[MACE-MPA-0 (machine-learned potential)] Y3LaN4 (space group Pm-3m): formation energy referenced to the Fm-3m phases of LaN and YN = 70.98 meV/atom
[PET-OMat-S (machine-learned potential)] YLaN2 (space group P4/mmm): formation energy referenced to the Fm-3m phases of LaN and YN = 81.18 meV/atom